crystal  system  theory  remark  mean energy change per solute atom on segregation from its lowest-energy site in bulk CoSi$_{2}$ (negative if trapped) [eV]
F at the asymmetric 61.9° grain boundary (1 -5 5)/(-7 -1 1) (Σ17) in fluorite CoSi2  lowest arrangement found, 3.96 solute atoms per nm²  r²SCAN  not checked against measurements; the solute changed the boundary's structure; a lower structure may exist  -3.00